Relaxed structures from a DFT study of the reaction O-H* + Zr(NMe2)4 → O-Zr(NMe2)3* + HNMe2 (first ligand exchange) on Ge(100)-(2×1), with one OH and one H on each dimer, and every OH on the same side of the row

They can include metastable forms and reference structures, such as a clean host or a free molecule. Learned potentials proposed many of the starting structures, and made any amorphous part.

A slab (C6Ge56H41N3O4Zr), relaxed in r2SCAN+rVV10 with the first 32 atoms held:
111
Lattice="11.3135 0 0 0 11.3135 0 0 0 32.5" pbc="T T F"
H 3.679 0.85 6.012
H 9.329 0.845 6
H 4.81 1.982 6.005
H 10.466 1.981 6.005
H 0.845 3.673 6
H 6.507 3.678 6.011
H 1.98 4.81 6.005
H 7.639 4.811 6.005
H 3.673 6.502 6
H 9.335 6.507 6.012
H 4.809 7.637 6.005
H 10.467 7.639 6.005
H 0.85 9.335 6.012
H 6.502 9.33 6
H 1.982 10.467 6.005
H 7.637 10.466 6.005
Ge 2.828 0 6.94
Ge 8.485 0 6.94
Ge 0 2.828 6.94
Ge 5.657 2.828 6.94
Ge 2.828 5.657 6.94
Ge 8.485 5.657 6.94
Ge 0 8.485 6.94
Ge 5.657 8.485 6.94
Ge 1.414 1.414 8.354
Ge 7.071 1.414 8.354
Ge 4.243 4.243 8.354
Ge 9.899 4.243 8.354
Ge 1.414 7.071 8.354
Ge 7.071 7.071 8.354
Ge 4.243 9.899 8.354
Ge 9.899 9.899 8.354
Ge 11.294 0.021 9.762
Ge 2.806 2.849 9.758
Ge 8.511 2.811 9.757
Ge 0.008 5.642 9.763
Ge 5.637 5.68 9.761
Ge 2.848 8.471 9.761
Ge 8.463 8.504 9.763
Ge 5.681 11.281 9.756
Ge 4.244 1.401 11.074
Ge 7.087 4.254 11.087
Ge 9.885 7.071 11.11
Ge 1.415 9.903 11.101
Ge 9.9 1.416 11.248
Ge 1.405 4.245 11.239
Ge 4.245 7.081 11.248
Ge 7.069 9.888 11.257
Ge 5.686 2.802 12.413
Ge 2.837 0.005 12.467
Ge 8.468 5.666 12.5
Ge 0.002 8.482 12.465
Ge 11.31 2.837 12.703
Ge 2.819 5.666 12.68
Ge 5.659 8.476 12.731
Ge 8.491 11.305 12.698
Ge 4.33 4.16 13.906
Ge 1.481 1.355 14.009
Ge 7.008 1.48 13.995
Ge 9.832 4.32 14.025
Ge 1.339 7.136 14.015
Ge 9.964 9.821 14.012
Ge 4.173 9.974 14.023
Ge 7.127 7 14.085
Ge 3.395 2.33 15.2
Ge 0.558 10.761 15.237
Ge 5.147 0.529 15.264
Ge 7.972 3.331 15.266
Ge 6.153 5.062 15.253
Ge 10.806 6.17 15.299
Ge 9.031 7.962 15.314
Ge 2.313 8.994 15.269
H 5.517 0.202 16.72
H 8.32 2.949 16.718
H 11.195 5.792 16.739
H 2.622 8.646 16.731
O 3.126 3.055 16.838
O 5.566 5.337 16.931
O 8.635 8.462 16.943
O 0.276 11.179 16.969
H 10.728 0.279 17.091
H 4.826 4.736 17.104
H 5.711 9.184 17.306
H 2.709 2.434 17.445
H 4.815 7.657 17.376
C 5.193 8.489 17.986
H 9.075 0.948 18.305
H 4.333 9.038 18.398
H 6.63 1.177 18.79
Zr 7.952 8.79 18.79
H 9.913 10.802 18.898
H 8.825 6.172 18.988
N 6.089 8.024 19.025
C 9.09 0.186 19.107
N 7.83 10.799 19.208
H 5.151 6.164 19.326
C 6.733 0.366 19.529
H 10.479 6.302 19.605
H 5.795 11.122 19.554
C 9.424 6.496 19.85
C 5.488 7.041 19.893
H 9.349 0.711 20.039
N 9.18 7.895 20.152
H 4.617 7.455 20.421
H 6.87 0.842 20.512
H 6.209 6.712 20.643
H 9.147 5.846 20.693
H 11.04 8.29 21.077
C 9.96 8.371 21.268
H 9.728 9.418 21.473
H 9.748 7.796 22.181
